Computed values

amorphous InGaZnO4 (a-InGaZnO4), In atom (with a share of the trapped electrons; neighbours O at 2.11, 2.13, 2.27 and 2.56 Å; nearest metal In at 2.94 Å; 3.6 Å from the defect) at interstitial H (charge -1; as a hydroxyl; nearest metals Zn at 2.2 Å, Ga at 2.2 Å, Ga at 2.6 Å, Zn at 2.8 Å and In at 3.1 Å) | LAK ΔSCF on r2SCAN geometries (remark: not checked against measurements; a learned potential made the glass; metals trap two of the electrons, and in HSE06 such forms are almost never as stable as charge +1; includes a lasting rearrangement of the glass; without the cell's charged background, about 0.2 eV higher per unit of positive charge) | In 3d core-level shift (CLS) from the mean In binding energy in the pristine film: -0.30 eV